Calculated properties

r²SCAN gives the (10-1) surface plane of monoclinic double perovskite Sr2CaMoO6 (outermost layer O, subsurface O and O, from the bulk band edges) an ionization energy of 6.3 eV.
HSE06 predicts that the (001) surface plane of K2Y4Cu4Se9 (#12) (outermost layer Se, subsurface KCu, from the bulk band edges) has an ionization energy of 4.7 eV.
HSE06 predicts that the (100) surface plane of Rb3NaTiO4 (#14) (outermost layer Rb, subsurface O, from the bulk band edges) has an ionization energy of 4.1 eV.
r2SCAN+rVV10 gives the (11-2) surface plane of Ba3SrCa2Te6 (#12) (outermost layer Ba3SrCa2Te6, subsurface Ba3SrCa2Te6, from the bulk band edges) an ionization energy of 4.6 eV.
HSE06 predicts that the (101) surface plane of AgCuInGaTe4 (#82) (outermost layer Te, subsurface Ga, from the bulk band edges) has an ionization energy of 5.3 eV.
HSE06 predicts that the (111) surface plane of barium diselenide (BaSe2) (#15) (outermost layer Se, subsurface Ba, Se and Se, from the bulk band edges) has an ionization energy of 5.0 eV.
r²SCAN predicts that the (110) surface plane of NaMoSbO5 (#14) (outermost layer Na, subsurface O, from the bulk band edges) has an ionization energy of 6.2 eV.
HSE06 gives the (101) surface plane of BaMnPF (#129) (outermost layer P, subsurface MnF, from the bulk band edges) an ionization energy of 4.6 eV.
r²SCAN gives the (001) surface plane of CaS3O10 (#14) (outermost layer O (out of 3 O), subsurface O, S, O, 2 O (out of 3 O), SO, O, O, CaO2, 2 S, CaO2, O, O, SO, 3 O, O, S, O, O, S, O, 3 O, SO and 2 O, from the bulk band edges) an ionization energy of 9.2 eV.
HSE06 gives the (101) surface plane of SrCuSF (#129) (outermost layer Sr, subsurface CuF, from the bulk band edges) an ionization energy of 3.0 eV.
HSE06 predicts that the (31-1) surface plane of Sr2Cu2ZrS5 (#12) (outermost layer Cu, subsurface SrS, from the bulk band edges) has an ionization energy of 4.5 eV.
r²SCAN predicts that the (10-11) surface of ilmenite-type ZnSiO3 (R-3) (ending in O over Si, from the bulk band edges) has an ionization energy of 8.5 eV.